Computed values

With r²SCAN, we obtain for CdLi2SiSeTe3 (Cm) an average Li-site bond length (4 nearest neighbors) of 2.684 Å.
Calculations on Pd2YLa (P4/mmm) (at the lattice parameters of LaYAg2) with HSE yield a computed VBM–CBM gap of 0.00 eV.
Calculations on AuScO2 (P63/mmc) (+1% isotropic strain within the (0001) plane) with GW (G0W0 from PBE) yield a computed VBM–CBM gap of 2.98 eV.
Calculations on Al3Ag (Pmmm) with SCAN (remark: doubtful) yield an average v_F of 11.78 10⁵ m/s.